Calculated properties

1. BaPbGe2O6 [P4/mmm]: MACE-MPA-0 (machine-learned potential) Voigt–Reuss–Hill shear modulus 89.34 GPa, modulus of elasticity (Hill average) 226.3 GPa, C11 317.1 GPa, C12 44.82 GPa, C13 125.3 GPa, C33 228.6 GPa
2. α-tungsten trioxide [P4/nmm, No. 129]: LDA K0 210 GPa [experiment: WO3 (P21/c): bulk modulus = 27 GPa]
3. TaBi2PO8 [Cm, No. 8]: MACE-MPA-0 (machine-learned potential) average volume per atom 13 Å³/atom
4. MoTa5N6 [P-6m2, No. 187], +2.4% isotropic strain within the (0001) plane: r2SCAN density of states within about 0.4 eV of the Fermi energy 0.156 states/eV per atom, strain energy 29.30 meV atom⁻¹, mean in-plane stress σ∥ (positive = tensile) 17.54 GPa